First-principles data

| crystal | space group | system | functional | remark | result |
|---|---|---|---|---|---|
| lead metasilicate | Pm-3m | - | GAM | - | harmonic average of the effective mass of holes over crystal directions 0.559 m_0 |
| Cs3KO6Rb2 | Imm2 | - | DFT-PBEsol | - | harmonic average of the effective mass of holes over crystal directions 1.909 m_0 |
| Cd3MgS2Te2 | Pmm2 | +1.6% (100) biaxial strain, out-of-plane dimension fixed | DFT-PBEsol | - | harmonic average of the effective mass of holes over crystal directions 0.255 m_0; E_strain 4.350 meV/atom; direction-averaged in-plane stress σ_ip (positive for tension) 1.647 GPa |
| BeCuGaS3 | Cc | - | DFT-PBEsol | doubtful | harmonic average of the effective mass of holes over crystal directions 0.645 m_0 |